Computed values

H⁺ loss from the rearranged gas-phase CH₂Br₂⁺ ion to give CHBr₂ | ωB97M-V//ωB97X-D3(BJ) (remark: not checked against measurements) | E_diss at 0 K 7.51 eV
gaseous ReO2(OH)⁺, doublet, cation of: hydroxodioxorhenium | ωB97X-D3(BJ) | charge on the Re atom from Hirshfeld population analysis (HPA) 1.17 e | Hirshfeld charge on each terminal O atom bonded to the central Re -0.13 e | Hirshfeld partial charge of the OH fragment 0.09 e | net Hirshfeld spin population at the Re site 0.91 | Hirshfeld atomic spin population of each lone oxygen atom on the central rhenium 0.02 | Hirshfeld ρs(OH ligand) 0.02
aluminum nitride (AlN), point defect Ge_Al, q = +1, defect density 1×10²⁰ cm⁻³, without phonon-carrier scattering | PBEsol (partly with r2SCAN force constants) + T-matrix and Boltzmann transport (remark: the same calculation in r2SCAN missed its lab check on dopants that give free carriers; the defect's scattering is probably a little low) | lattice thermal conductivity perpendicular to the c axis at 300 K 175 W/(m·K) | κph(300 K) along c 170 W/(m·K)
Ag/Ag(1 ML)/Ru(0001) with the overlayer pseudomorphic, single adatom | r2SCAN+rVV10 (remark: the added element's arrangement is assumed) | shortest distance to an Ag atom at the most stable adsorption site 2.72 Å | had at the global-minimum site (zero at the clean surface's outermost atom) 2.20 Å | Bader charge in the most favourable adsorption site 0.05 e | absolute Hirshfeld spin moment of the adatom at its most stable site 0.00 Bohr magnetons | hcp−fcc hollow-site energy difference 0.012 eV
the gas-phase dissociative electron attachment e⁻ + SeH(SH) → SeH + SH⁻ | r2SCAN-D4//ωB97X-D3(BJ) (remark: not checked against measurements) | reaction threshold energy from thermochemistry at 0 K 0.13 eV
clean (110) surface of RuAl, surface Al atom (bonded to 6 Ru and Al, and to O of the adsorbate; 0.1 Å above the adsorbate-free surface's top heavy atom) beside intact adsorbed Ti(OMe)4, adsorption density 1.00 nm⁻² | r2SCAN ΔSCF on r2SCAN+rVV10 geometries (remark: its lab check passed, but had no case like this) | Al 2p3/2 CLS relative to the substrate component 0.57 eV | Al 2p3/2 XPS shift due to initial-state effects, measured from the substrate's own peak 0.58 eV | final-state term of ΔEB(Al 2p3/2) relative to the substrate peak -0.01 eV
gaseous butanethiol (BuSH), S atom (bonded to H and C), isolated molecule | PBEsol ΔSCF on r2SCAN+rVV10 geometries | S 2p3/2 photoelectron peak position on a vacuum-referenced binding-energy scale calibrated with one experimental line 169.08 eV | ΔEB(S 2p3/2) relative to S bound to 2 H in H₂S(g) -1.12 eV
α-PbO2-type TiO2 with 2 La for Ti and 1 O vacancy in 16 formula units, lowest arrangement found, stress-free, space group P1 | r2SCAN+rVV10 (remark: not checked against measurements; the α-PbO2-type cell is partly reconstructed; the α-PbO2-type cell's phonons weren't tested) | mean bond distance around Ti 1.925 Å | effective coordination number (ECN) of titanium 5.2 | mean bond distance around La 2.467 Å | effective coordination number (ECN) of lanthanum 7.2
the reaction CH3C(O)2CHC(CH3)O* → CH3C(CH)O* + CH3C(O)O* on Mo(321) | r2SCAN+rVV10//rev-vdW-DF2 (remark: not checked against measurements) | energy of reaction with all species adsorbed separately -0.52 eV
an intermediate of the gas-phase reaction HfCp2Cl2 + HOSiH2OSiH2OH → Hf(OSiH2OSiH2OH)CpCl2 + CpH, singlet, whose only reacting bonds are the old H-O and the new Hf-O and the new H-C; path: direct proton transfer from the second OH; second reactant: a molecular model of a pair of neighbouring silanols; surface modeled: silica | r2SCAN-D4//ωB97X-D3(BJ) (remark: not checked against measurements) | enthalpy minus the summed enthalpies of the isolated reactants, all at 298 K -71.0 kJ mol⁻¹
F⁻ coordination to aqueous [WF₆(H₂O)] forming [WF₇]⁻ with loss of H₂O | DLPNO-CCSD(T)/CBS//B3LYP-D4 plus ωB97M-V/SMD solvation with no outer waters (remark: the same calculation in ωB97M-V/SMD missed its lab check; the method's mean absolute error on like measurements is 9.5 log units) | log10 of the association constant at 25 °C 25.5
gaseous ScF | PBE0-D3(BJ) (remark: a ground state's spin is unsure) | R(Sc-F), central atom-ligand 1.798 Å | IAO charge on the central Sc 0.50 e | atoms-in-molecules (AIM) charge of the central Sc atom 0.74 e